Computed values

## gas-phase protolysis Si(CH3)3(N(CH3)2) + HI → SiI(CH3)2(N(CH3)2) + CH4
PW6B95-D3(BJ)//ωB97X-D3(BJ) results
remark: the same calculation in ωB97M-V missed its lab check on activation energies
H(TS) − H(separated reactants) at 298 K on the singlet (S = 0) surface: 100.7 kJ mol⁻¹

## gas-phase reaction Al(CH3CH(CH2)CH3)2(MeCp) → Al(CH3CH(CH2)CH3)(MeCp)(CH3) + CH3CHCH2
PBE0-D3(BJ) results
remark: the same calculation in ωB97M-V missed its lab check on main-group barriers; a bond opens before this saddle, over an unknown barrier
Eyring activation enthalpy at 298 K (single step): 169.5 kJ mol⁻¹
entropy of activation at 298 K and 1 bar for a single step: -14 J/(mol K)

## gas-phase reaction SiMe(NMe2)3 + NH3 → Si(NH2)(NMe2)3 + CH4
ωB97M-V//PBE0-D3(BJ) results
remark: not checked against measurements; the barrier from the reactants' complex may be much higher
enthalpy of activation, ΔH‡, at T = 298 K for a single step, with separated reactants as the zero of enthalpy: 227.0 kJ mol⁻¹
activation Gibbs energy ΔG‡ at 298 K and 1 bar for a single step, with separated reactants as the zero of energy: 276 kJ mol⁻¹
activation Gibbs energy ΔG‡ at 500 K and 1 bar for a single step, with separated reactants as the zero of energy: 309 kJ mol⁻¹
activation Gibbs energy ΔG‡ at 700 K and 1 bar for a single step, with separated reactants as the zero of energy: 340 kJ mol⁻¹

## gas-phase silylation reaction MoOCl4 + SiHCl3 → MoO(SiCl3)Cl3 + HCl
ωB97M-V//ωB97X-D3(BJ) (ωB97X-V for some structures) results
remark: not checked against measurements
H(TS) − H(separated reactants) at 298 K on the singlet (S = 0) surface: 140.9 kJ mol⁻¹